First-principles data

dimolybdenum carbide (Mo2C) [Pbcn, #60], Cl_i diffusion, highest saddle point for 3D diffusion, Cl coordinated by 4 Mo and 3 C, host C displaced from lattice sites / r2SCAN meta-GGA (remark: rough, from a coarse k-mesh) / relaxation volume: 22.1 Å³
a-GaZnO (Ga:Zn = 2:1), O atom (bonded to 2 Ga and 1 Zn; to 2 Ga without the defect; 3.81 Å from the defect) at an O vacancy holding two H (charge 0; as two H on metals; the missing O was bonded to 2 Ga and 1 Zn; nearest metals Ga at 1.7 Å, Zn at 1.8 Å, Ga at 2.1 Å, Ga at 3.0 Å and Ga at 3.3 Å) / r2SCAN meta-GGA (remark: not checked against measurements; a learned potential made the glass; with the core hole its sign may differ) / initial-state O 1s binding-energy shift (relative to its element's mean in the defect-free film): -0.77 eV / initial-state O 1s binding-energy shift (relative to the same atom without the defect): 0.07 eV